amorphous InGaZnO4 (cooled at 270 K/ps), O atom (bonded to 2 Ga and 1 Zn; 2.21 Å from the defect) at interstitial H (charge +1; as a hydroxyl; nearest metals Zn at 2.5 Å, Zn at 2.5 Å, In at 2.7 Å, Ga at 3.0 Å and Ga at 3.0 Å) / r2SCAN meta-GGA (remark: such values missed their lab check; a learned potential made the glass) / oxygen-17 quadrupolar coupling C_Q: -3.88 MHz / electric field gradient asymmetry parameter: 0.79